ordered K0.4Na0.6Br in C2/m by WC -> electron effective mass 0.35 m_e
AlMg2NaSe4 in I-42m by PET-OMat-S (machine-learned potential) -> elastic constant C44 20.99 GPa, Poisson's ratio (Hill average) 0.347, longitudinal speed of sound in a polycrystal 4.243 km/s, transverse speed of sound in a polycrystal 2.051 km/s, elastic Debye temperature 228.3 K
HgAg2SiS3Te in Cm, +2% biaxial strain parallel to (010) by PET-OMAD-S (machine-learned potential) -> volume 23.9 Å³/atom
Cs6H2ClF3 in Cm by DFT (r2SCAN) -> elastic Debye temperature 148.9 K
PbCd3S4 in Pm, +2.25% biaxial strain in the (001) plane by DFT (r2SCAN) -> hole mass (harmonic mean over directions) 0.890 m_e, energy relative to the unstrained cell 5.286 meV/atom, mean in-plane stress, positive in tension 1.477 GPa
Na2SiSe3 in Cmc21 by PBEsol+D3(BJ) (remark: doubtful: it includes the strain energy of another functional's geometry) -> formation energy -0.76 eV/atom
Hf3Co2Zr2Si5 in Pmm2, on the lattice of Hf3Co2Pt2Si5 by DFT (r2SCAN) -> mean distance to the nearest neighbour 2.388 Å, mean distance from the Zr site to its 8 nearest neighbours 2.669 Å
Ni4PdCoPt2Si4 in Amm2, under biaxial strain of +1% in the (001) plane, other dimensions fixed by hybrid DFT (HSE06) -> density of states within about 0.4 eV of the Fermi level 0.210 states/eV per atom, energy relative to the unstrained cell 3.519 meV/atom, mean in-plane stress, positive in tension 4.526 GPa
Zr6GaAl in P-6m2 by MACE-MPA-0 (machine-learned potential) -> bulk modulus 108 GPa
Cs2SeS2 in Cmc21 by DFT-PBEsol -> volume 33.3 Å³/atom
HI3 in P21/m by DFT (LDA) -> extinction coefficient at 193 nm 1.079
NiCrSb2 in P63/mmc by DFT (r2SCAN) (remark: not the ground state) -> magnetic moment 0.96 μB/atom